First-principles data

Within r2SCAN, an ordered alloy with As on 1 of 8 Si sites in Si (Fd-3m) (neutral Si7As cell of symmetry P-43m, in shear on (111) along [11-2], other stresses relaxed) is found to have a length of the most stretched Si–Si bond at 0% shear strain of 2.338 Å, a length of the most stretched Si–Si bond at 1.4% shear strain of 2.340 Å, a length of the most stretched Si–Si bond at 3.5% shear strain of 2.343 Å, a length of the most stretched Si–Si bond at 7% shear strain of 2.350 Å, a length of the most stretched Si–Si bond at 10.5% shear strain of 2.360 Å and a length of the most stretched Si–Si bond at 14% shear strain of 2.369 Å.